## silicon-doped Hf$_{0.5}$Zr$_{0.5}$O$_2$, antipolar orthorhombic phase (Pbca), dopant concentration 6.25% of cation sites, epitaxially strained to the (001) plane of the polar phase at +3% biaxial strain, in its own lowest-energy orientation, single Hf$_{15}$Zr$_{15}$Si$_2$O$_{64}$ SQS
DFT-LDA results
remark: not checked against measurements
ΔE relative to the m-phase film: 113.9 meV per formula unit

## tetragonal polymorph of HfO$_2$ (P42/nmc) with silicon replacing 6.25% of the host cations, epitaxially strained to the (001) plane of the polar phase at +3% biaxial strain, in its own lowest-energy orientation, single Hf$_{30}$Si$_2$O$_{64}$ SQS
r2SCAN+rVV10 results
remark: this method missed its lab check; the tetragonal cell is distorted, and is tetragonal only on average
ΔE relative to the m-phase film: 53.2 meV per formula unit